According to r2SCAN, La8CoCu2 [C2/m] has an electrons per atom (filled shells, Cu 3d) of 9.6 and a band centre from the Fermi level (filled shells, Cu 3d) of -3.32 eV.
According to r²SCAN+rVV10, Ag2Te2S5 [Ima2] has an electrons per atom (filled shells, Ag 4d) of 9.8, a band centre from the valence band top (filled shells, Ag 4d) of -3.12 eV, an electrons per atom (filled shells, Te 5s) of 1.8, a band centre from the valence band top (filled shells, Te 5s) of -12.06 eV, an electrons per atom (filled shells, Te 5p) of 3.1 and an electrons per atom (filled shells, S 3p) of 4.6.
At the r2SCAN level, HfAgAu4 [C2/m] shows an electrons per atom (filled shells, Hf 5d) of 3.1, a band centre from the Fermi level (filled shells, Hf 5d) of -2.92 eV, an electrons per atom (filled shells, Ag 4d) of 9.8, a band centre from the Fermi level (filled shells, Ag 4d) of -4.48 eV, an electrons per atom (filled shells, Au 5d) of 9.6 and a band centre from the Fermi level (filled shells, Au 5d) of -4.71 eV.
At the r2SCAN level, LaRhPdAu [Pmmm] shows an electrons per atom (filled shells, La 5d) of 2.2, a band centre from the Fermi level (filled shells, La 5d) of -2.87 eV, an electrons per atom (filled shells, La 4f) of 0.3, a band centre from the Fermi level (filled shells, La 4f) of -1.95 eV, an electrons per atom (filled shells, Rh 4d) of 8.5 and a band centre from the Fermi level (filled shells, Rh 4d) of -1.50 eV.